rev-vdW-DF2 gives the sublimation 1/2 Mn2(C4H14NSi2)4(s) → MnC8H28N2Si4(g) (C4H14NSi2 has SMILES C[SiH](C)[N-][SiH](C)C) (molecular crystal, space group P-1, 1 formula unit per primitive cell) (remark: this method missed its lab check on differences between like compounds; probably too high, as the crystal has no thermal expansion or disorder; the crystal's bond lengths may be wrong, to judge by measurements; a very soft mode may overstate the entropy and pressure) a ΔS_subl (T = 298 K, P = 1 bar) of 308 J/(mol K).
HSE06 gives an Ag-on-Hf substitution (Ag_Hf) in monoclinic hafnium(IV) oxide (charge -2, spin 1/2, about C1 symmetry, nucleus: O with 2 Hf at 1.99 to 2.06 Å and 1 Ag at 2.06 Å, 2.06 Å from the atom with the most spin) an oxygen-17 hyperfine interaction tensor eigenvalue closest to zero of -41.3 MHz, a ¹⁷O principal hyperfine coupling constant (middle by magnitude) of -42.2 MHz, a largest-magnitude principal value of the ¹⁷O hyperfine tensor of -110 MHz and a core-polarization contribution to the ¹⁷O isotropic hyperfine coupling constant of 18.9 MHz.
rev-vdW-DF2 gives the band of the twist of CH2 bonded to N and Ru (mixed with the rock of CH2 bonded to N and Ru; rock of CH3 bonded to N; one mode per cell) at the reacting site after the step NMe2* → MeN=CH2* + H* (earlier: NMe2 is adsorbed alone) on clean Ru(0001) (1.0 nm² cell) (remark: such values missed their lab check in r2SCAN+rVV10; the product may have lower forms) a harmonic frequency ω of 1117 cm-1.
r2SCAN on r2SCAN+rVV10 geometries predicts that an I atom (bonded to 2 Ga of the surface) of reacted SiH2I2 (split into SiH2 (on O) and 2 × I (on Ga)) on bare β-Ga2O3(010) (coverage 0.73 per nm²) (remark: the surface is metastable, as it has a lower form; other products may be lower) has a Bader charge on I in the ground state of -0.31 e, a Bader charge on I in the core-hole state, including the charge of the hole of 0.22 e and a core-hole-induced increase in the adsorbate's Bader electron count (overestimates CT) of 0.42.
r2SCAN predicts that a vacant O site neighboring a Ge-on-Si substitution (Va_O–Ge_Si) in α-quartz silicon(IV) oxide [P3_221] (net spin 0 μB at charge 0 and 1 μB at charge -1) (remark: the same atoms are lower as another defect; from an extrapolated curve; such values missed their lab check) has an E(q = -1, R_eq of q = 0) − E(q = -1, R_eq of q = -1) of 1.99 eV and a S (q = -1, from the q = 0 geometry) of 78.
r2SCAN + T-matrix and Boltzmann transport gives a S-on-As substitution (S_As) in c-boron monoarsenide (neutral, 1 unpaired electron) (remark: this method missed its lab check; leaves out scattering by the defect's spin or reorientation) a κ_L at 300 K with 1 × 10¹⁷ defects/cm³ of 1430 W/m·K, a phononic thermal conductivity at 300 K with 1 × 10¹⁸ defects per cubic centimeter of 1270 W/m·K, a κ_lat(300 K) at a defect concentration of 1×10¹⁹ cm⁻³ of 636 W/m·K, a lattice thermal conductivity (LTC) with 1 × 10^20 defects/cm^3 at T = 300 K of 170 W/m·K and a κ_ph (T = 300 K, n_def = 1 × 10²¹ cm⁻³) of 56.3 W/m·K.
RPBE//rev-vdW-DF2 gives HCO adsorbed on the Ir(111) surface with 1.2 preadsorbed EtCp ligands per nm² (1.61 nm² cell) (remark: the same calculation in rev-vdW-DF2 missed its lab check on clean surfaces; the clean surface's cell may differ in width) a change in adsorption energy relative to the clean surface (positive = weaker binding) of 0.21 eV.
HSE06//r2SCAN+rVV10 predicts that the reaction O(g) → O(surface) on Ge(110), with one H on each top Ge atom, after adsorbing 17.7 O per nm² (1.36 nm² cell) (remark: r2SCAN+rVV10 missed its lab check on metals; a rebuilt layer, which a real surface needn't reach) has a cumulative average reaction energy up to this coverage, starting from zero of -5.27 eV.
r2SCAN gives diffusion of H along a Σ9 (221)[1-10] symmetrical tilt grain boundary in body-centred cubic Mo (remark: this method missed its lab check) a relative energy of substitutional H, referenced to the most stable H state there of 0.52 eV and a relative stability of the H interstitial (energy above the lowest-energy H state there) of 0.00 eV.
HSE06 on r2SCAN geometries predicts that (111) cleavage with Ge replacing Si atoms at the fracture plane in elemental silicon [Fd-3m] (3.9 Ge per nm² or 1 per 2 primitive cells of the plane, neutral cell, cut between atomic planes 2.36 Å apart) (remark: not checked against measurements; may depend on the slab's thickness; less certain, as the guest may lift the face's reconstruction) has a change in relaxed ideal work of fracture per Ge atom (energy at the new surface minus that in the bulk, negative if embrittling) of -0.25 eV, a relaxed (W_sep − W_sep,pure)/W_sep,pure of -5.1 % and an energy per unit cross-sectional area to cleave into two relaxed surfaces of 2.90 J m-2.
r2SCAN predicts that a S-on-O substitution (S_O) in hafnium zirconate [Pc] (on the O site with 2 Hf + 2 Zr neighbours at a mean 2.19 Å, net spin 1 μB at charge +5 and 0 μB at charge +4, in a metastable form at charge +4) (remark: it has rearranged away from the named sites; one charge is never the lowest (negative U); an unsure charge correction; a lower structure may be missing; such energies were too low in their lab check) has a vertical photoluminescence energy for electron capture at charge +5 of 1.97 eV.
HSE06 predicts that a Pb-on-Si substitution (Pb_Si) in hafnium(IV) silicate [I4_1/amd] (remark: this charge state isn't settled) has a d_NN(Pb–O) at q = -2 of 2.13 angstrom and a distance of the Pb atom from the lattice site, charge -2 of 0.62 angstrom.